Calculated properties

RPBE//r²SCAN+rVV10 predicts that the reaction 1/2 Br2(g) → Br(surface) on Br-adsorbed Ge(100) (θ = 1.6 Br/nm², clean starting surface: p(2×2), buckled dimers) (1.28 nm^2 surface supercell) (remark: r2SCAN+rVV10 missed its lab check on metals) has a mean differential reaction energy over the range from zero to this coverage of -1.55 eV.